compound & space group & system & functional & specific surface energy [J/m^2] & expt. \\
\hline
SiO2(100) surface & I41/amd & 5.3 Å thick film & BKS (force field) & 3.04 & SiO2 (amorphous): mean surface energy = 0.27 J/m² (surface enthalpy) \\
Li5NCl2(11-20) surface & R-3m & 9.0 Å thick film & DFT (r2SCAN) & 0.54 & - \\